crystal, space group, case, method, remark, surface energy γ [J/m²]
beta-WB, Cmcm, "(001) surface, 10.9 Å film", DFT (r2SCAN), doubtful: it includes the strain energy of another functional's geometry, 3.56